Computed values

crystal & space group & system & method & remark & result \\
\hline
orthorhombic MgAl2SnN4 & Pmn2_1, orthorhombic & - & HSE06 & - & theoretical E_g 3.61 eV \\
orthorhombic AgMgGaTe3 & C222_1, orthorhombic & - & HSE06+D3 & - & theoretical E_g 1.94 eV \\
Ni2GeO4 & Fd-3m & - & HSE06 (on a learned potential's structures, which DFT didn't relax again where its forces were small, with any size correction from that potential's own relaxations, and in HSE06's lattice) & - & HSE06 diffusion barrier for interstitial copper along the most favourable path 0.216 eV \\
monoclinic InV2O6(20-1) surface & C2/m, monoclinic & - & r²SCAN+rVV10 & perhaps lowered by a distortion & surface formation energy 1.06 J/m² \\
orthorhombic Zr40Al10C20N & Amm2, orthorhombic & ISPIN = 1 & r²SCAN & - & volume per atom 16.6 Å³/atom \\
Zr4Al3C6 & P63/mmc & - & r²SCAN & - & net spin moment 0.00 μB per atom \\
PbFCl-type PbIF(001) surface & - & - & r²SCAN+rVV10 & - & ionization energy 6.70 eV \\
orthorhombic Sc3OsC4 & Immm, orthorhombic & - & GGA-PBEsol & - & net spin moment 0.00 μB per atom \\
monoclinic SbAs3Te6 & P2_1/m, monoclinic & - & HSE06 & - & theoretical E_g 0.38 eV \\
triclinic MgS2O7 & P-1, triclinic & - & G0W0@r²SCAN, before the exciton & - & theoretical QP gap E_g (G₀W₀, no e–h interaction) 10.11 eV \\
rhombohedral Ru4Ir3 & R-3m, rhombohedral & - & r²SCAN & - & net spin moment 0.00 μB per atom \\
Mg7Au2In & C2/m & (11-2) surface, slab: large & the study of adsorption in BEEF-vdW (on RPBE's structures) & - & standard deviation of the chlorine adsorption energy over the BEEF-vdW ensemble 0.25 eV \\
cubic Co2ZrAl & Fm-3m, cubic & - & r²SCAN & - & rigidity modulus 98 GPa; E-modulus 242 GPa \\
alpha-Ta5Si3(110) surface & I4/mcm, tetragonal & - & r²SCAN & - & surface formation energy 2.81 J/m² \\
tetragonal Cu32Hg15SnO64 & I-4, tetragonal & - & r²SCAN+U & - & E_form -0.57 eV/atom \\
θ-CuAl2 & - & sulfur in an interstitial position (S(i)) & r²SCAN & - & binding energy of a single interstitial S atom -0.14 eV; excess volume of the cell with one added S atom over the pristine cell 24.3 Å³; M_tot(host cell + one S atom) − M_tot(host cell) 0.00 μ_B \\
MnFeSi2 & Immm & - & r²SCAN & - & net spin moment 1.12 μB per atom \\
monoclinic Cs3InO3 & P2_1/c, monoclinic & - & an optimally tuned hybrid (PBE-based) & - & optimally tuned α_SR 21.9 %; spread of the Wannier function used for tuning 1.72 Å² \\
rhombohedral Al2CO & R-3m, rhombohedral & aluminum-site scandium (ScAl) & the study of a defect (r²SCAN, against HSE06's band edges) & - & defect formation enthalpy at mid-gap E_F under the growth conditions most favourable to the defect -0.10 eV; defect formation energy at mid-gap on the lowest-energy site under the most favorable growth conditions -0.10 eV \\
tetragonal PbSnTe2(001) surface & P4/mmm, tetragonal & - & r²SCAN+rVV10 & perhaps lowered by a distortion & surface formation energy 0.42 J/m² \\
cubic W31In & Fm-3m, cubic & - & r²SCAN & - & net spin moment 0.00 μB per atom \\
rhombohedral ZnAlAsSe & R3m, rhombohedral & - & r²SCAN+rVV10 & - & rigidity modulus 37 GPa; E-modulus 95 GPa \\
monoclinic Cs8Cd7In8WF48 & Cm, monoclinic & - & r²SCAN & the magnetic order is undecided & largest atomic magnetic moment 1.42 μ_B; magnetisation μ_0M 0.03 T; absolute value of the spin polarization at E_F 2 %; lowest energy among non-FM spin configurations, referenced to FM 0.0 meV per magnetic atom \\
Li8NbO6 & P-1 & - & HSE06 & - & theoretical E_g 1.94 eV \\